Simulation summary

When P₂ScZr(112̄0) surface (R3̄m) (3.7 Å film) is calculated with r2SCAN meta-GGA, the work function is 3.66 eV.
We ran MACE-MPA-0 (machine-learned potential) on BaGe₃Rh(100) surface (I4mm) (6.8 Å film) and found that its surface energy is 0.66 J/m2.
When tungsten at the yttrium position (W_Y) (17-fold site) in Si₃Y (I4/mmm) (1 in 8) is calculated with r2SCAN meta-GGA, the density of states within about 0.4 eV of the Fermi level is 0.363 states/eV per atom.
When NbRh₃Ti₂(110) surface (P4/mmm) (4.1 Å film) is calculated with optB88-vdW, the work function is 4.43 eV.
When a two-dimensional structure of ClHf₃Se₉TiZr (far pair) is calculated with DFT (PBEsol), the lattice constant a is 7.300 Å, the lattice constant b is 15.92 Å, the height between the outermost atoms is 3.400 Å and the shortest distance between the two Cl atoms is 6.155 Å.
When a (001)-oriented film of La₈PdSn₂ (about 13 Å thick (on the ordered crystal's own axes)) is calculated with vdW-DF-cx, the density of states within about 0.2 eV of the Fermi level is 1.091 states/eV per atom.
When 4Hc-tantalum diselenide is calculated with r²SCAN+SOC, the density of states within about 0.4 eV of the Fermi level is 0.610 states/eV per atom.
When GeOsSc (P6̄2m) is calculated with HSE06 hybrid DFT, the density of states within about 0.4 eV of the Fermi level is 0.163 states/eV per atom.
We ran DFT (PBEsol) on HgLi₂S₃SnTe (Cm) and found that its volume is 24.4 Å³/atom.
We ran PBEsol+SOC on CdVO3 (Pnma) and found that its largest spin moment on one atom is 0.953 μB and its largest orbital moment on one atom, in size is 0.026 μB.
We ran r2SCAN meta-GGA on O₆Pb₂RuTa(112̄0) surface (R3̄) (8.5 Å film) and found that its theoretical band gap is 0.57 eV.
When nitrogen at the oxygen position (N_O) (site 5 of 5) in Lu₂Si₂O₇ (lutetium pyrosilicate) (P2₁/m) (1 in 28) is calculated with HSE06 hybrid DFT, the substitution energy is 5.48 eV.
We ran DFT-LDA on MoO₆Rh₂ (P4₂/mnm) (remark: doubtful: it includes the strain energy of another functional's geometry) and found that its formation energy is -1.69 eV/atom.
When a neutral Te vacancy (site 2 of 4) in HfSnS2Te2 (P3m1) (36-atom cell, from the pure elements) is calculated with optB88-vdW (remark: doubtful: it includes the strain energy of another functional's geometry), the formation energy is 2.91 eV.
We ran r2SCAN meta-GGA on Au₄Sc₅Zr(110) surface (P4/mmm) (9.4 Å film) and found that its density of states within about 0.2 eV of the Fermi level is 0.906 states/eV per atom.
We ran HSE06 hybrid DFT on ordered ZnS₀.₈Se₀.₂ (I4̄) and found that its density is 4.312 g/cm³, its mean distance to the nearest neighbour is 2.360 Å, its lattice constant a is 8.664 Å, its lattice constant c is 5.480 Å and its mean distance from Zn to its 4 nearest neighbours is 2.374 Å.
When Po substituting for Te (site 1 of 2) in W2S2SeTe (P3m1) (1 in 8) is calculated with rev-vdW-DF2 (remark: doubtful: it includes the strain energy of another functional's geometry), the substitution energy is 0.71 eV.
When CdPb₃SeTe₃ (Amm2) is calculated with HSE06 hybrid DFT, the theoretical widest gap near the Fermi level is 0.514 eV and the theoretical gap between filled and empty levels is 0.514 eV.
We ran SevenNet-0 (machine-learned potential) on VMnAl2 (F-43m) and found that its formation energy is -0.24 eV/atom.
When CaNi₄O₈ (R3̄m) is calculated with HSEsol, the theoretical widest gap near the Fermi level is 1.411 eV, the theoretical gap between filled and empty levels is 1.411 eV and the largest spin moment on one atom is 1.686 μB.
When tungsten at the tantalum position (W_Ta) (site 2 of 4) in CN₂NbTa₂ (Cm) (1 in 12) is calculated with MS-B86bl, the density of states within about 0.4 eV of the Fermi level is 0.376 states/eV per atom.
When Ir₅V₄W(110) surface (P4/mmm) (5.8 Å film) is calculated with HISS, the work function is 4.95 eV.
We ran HSE06 hybrid DFT on ordered Ga₀.₄Al₀.₆As₀.₆Sb₀.₄(100) surface (Imm2) (8.3 Å film) and found that its ionization potential is 5.20 eV.
When Ge₂Ni₄SiSnTi₃ (Imm2) is calculated with r2SCAN meta-GGA (remark: doubtful: the cell and its end members may not have kept one structure), the energy of mixing from Ti3Ni4Ge2Si2 and Ti3Ni4Ge2Sn2 in the Immm structure is 2.312 meV/atom.
When the (100) surface plane of AgAlO₂ (silver aluminate) (Pna2₁) (13.4 Å film) is calculated with rev-vdW-DF2 (remark: doubtful: it includes the strain energy of another functional's geometry), the surface energy is 1.28 J/m2.
When a (100)-oriented film of Ni₂SnY₂ (about 7 Å thick (on the ordered crystal's own axes)) is calculated with vdW-DF-C09, the density of states within about 0.2 eV of the Fermi level is 0.720 states/eV per atom.
We ran r2SCAN meta-GGA on In₅S₃Sb₃ (Pmm2) and found that its formation energy is -0.40 eV/atom.
When Cu3Ru3NbIr (P3m1) is calculated with vdW-DF-cx, the density of states within about 0.4 eV of the Fermi level is 0.770 states/eV per atom.
When Cd4HgS4Te (Cm) is calculated with HSE06 hybrid DFT, the lattice constant a is 14.11 Å, the lattice constant b is 4.269 Å, the lattice constant c is 10.43 Å, the density is 5.518 g/cm³, the mean distance to the nearest neighbour is 2.579 Å and the β of the conventional cell is 119.8 °.
We ran SevenNet-0 (machine-learned potential) on the (0001) surface plane of TiAl (titanium aluminide) (R3̄m) (9.1 Å film) and found that its surface energy is 0.85 J/m2.
We ran r2SCAN meta-GGA on Al₃Fe₂(001) surface (I4/mmm) (7.1 Å film) and found that its theoretical band gap is 0.00 eV.
When neutral antisite gallium on the scandium sublattice (Ga_Sc) in Ga₄ScTi₂ (I4/mmm) (28-atom cell, from the pure elements) is calculated with HSE06 hybrid DFT (remark: doubtful: it includes the strain energy of another functional's geometry), the formation energy is 2.79 eV.